First-principles data

## Rb2KFeF6 (space group Fm-3m)
DFT (r2SCAN) results
band gap of the r2SCAN run from which G0W0 starts: 2.81 eV

## RbPdCrF6 (space group No. 216), start: r²SCAN
DFT (r2SCAN) results
band gap of the r2SCAN run from which G0W0 starts: 1.28 eV

## LiSrLa3MnO8 (space group No. 38)
DFT (r2SCAN) results
band gap of the r2SCAN run from which G0W0 starts: 2.56 eV

## rhodochrosite (manganese(II) carbonate)
DFT (r2SCAN) results
band gap of the r2SCAN run from which G0W0 starts: 3.50 eV

## LiMnCrO4 (space group Imma), start: r²SCAN
DFT (r2SCAN) results
band gap of the r2SCAN run from which G0W0 starts: 1.18 eV

## MnFeO3 (space group Cc), start: r²SCAN
DFT (r2SCAN) results
band gap of the r2SCAN run from which G0W0 starts: 0.61 eV

## CdNi2O3 (space group No. 164), start: r²SCAN
DFT (r2SCAN) results
band gap of the r2SCAN run from which G0W0 starts: 0.79 eV

## MnFeO2 (space group No. 12), start: r²SCAN
DFT (r2SCAN) results
band gap of the r2SCAN run from which G0W0 starts: 0.50 eV